| Formula | Space group | System | Theory | Mean radial displacement of the defect's first coordination shell (positive outward) [Å] | Maximum host-atom displacement [Å] |
|---|---|---|---|---|---|
| C2 Hf1 N3 Ti4 | C2/m, No. 12 | neutral N on the C site, supercell size: 30 atoms | r2SCAN | 0.016 | 0.026 |